Formula & Case & Method & Remark & Ru 3d5/2 core-level shift with respect to the substrate line [eV] & Initial-state component of the Ru 3d5/2 binding energy shift with respect to the substrate line [eV] & Ru 3d5/2 core-level shift from the substrate line (final-state part only) [eV] \\
\hline
clean (110)-oriented RuAl surface & surface Ru atom (bonded to 6 Al and 4 Ru, and to C and Al of the adsorbate; 0.2 Å above the adsorbate-free surface's top heavy atom; one of 2 alike) beside intact adsorbed AlMe3, adsorption density 1.00 nm⁻² & r²SCAN ΔSCF on r²SCAN+rVV10 geometries & its lab check passed, but had no case like this & 0.25 & 0.27 & -0.02 \\